Calculated properties

Zn2SnGeAs4 in I-4, No. 82, face: (0 0 1) | r²SCAN+rVV10, with faces that a learned potential relaxed and DFT didn't | formation energy of a 5 nm particle, from slabs that a learned potential relaxed and DFT didn't: -0.063 eV per atom
K3InSb2 in Ibam, No. 72 | r²SCAN+rVV10, with faces that a learned potential relaxed and DFT didn't | formation energy of a 5 nm particle, from slabs that a learned potential relaxed and DFT didn't: -0.470 eV per atom